otherwise Cl-terminated Si(001)-(2×1), reaction SbCl3(g) → SbCl2* + Cl* (dissociative adsorption) at the two atoms of one dimer (bare Si and bare Si), A = 2.36 nm² per surface cell; r2SCAN+rVV10; bond distance of the new Sb-Si bond in the product state: 2.64 angstrom; bond distance of the new Cl-Si bond in the product state: 2.06 angstrom